Calculations on adsorbed W(C6H6)2 on W(110) with rev-vdW-DF2 (remark: this method missed its lab check on binding energies) yield a ΔG_ads (harmonic approximation, 400 °C, 10 Pa) of -0.25 eV.
Calculations on adsorbed BH2I on Mo(111) with optB88-vdW//rev-vdW-DF2 (remark: the same calculation in rev-vdW-DF2 missed its lab check on binding energies; some starts fell apart, so it may be short-lived) yield a ΔG_ads (harmonic approximation, 200 °C, 10 Pa) of 0.46 eV, a ΔG_ads (harmonic approximation, 300 °C, 10 Pa) of 0.69 eV and a ΔG_ads (harmonic approximation, 400 °C, 10 Pa) of 0.90 eV.
Calculations on adsorbed HF on Ir(100) with rev-vdW-DF2 (remark: this method missed its lab check on binding energies) yield a ΔG_ads (harmonic approximation, 200 °C, 10 Pa) of 0.64 eV, a ΔG_ads (harmonic approximation, 300 °C, 10 Pa) of 0.80 eV and a ΔG_ads (harmonic approximation, 400 °C, 10 Pa) of 0.96 eV.
With RPBE//rev-vdW-DF2, we obtain for RuO2 on Al/Ru-terminated RuAl(110) (remark: the same calculation in rev-vdW-DF2 missed its lab check on binding energies) a ΔG_ads (harmonic approximation, 200 °C, 10 Pa) of -2.31 eV, a ΔG_ads (harmonic approximation, 300 °C, 10 Pa) of -2.03 eV and a ΔG_ads (harmonic approximation, 400 °C, 10 Pa) of -1.75 eV.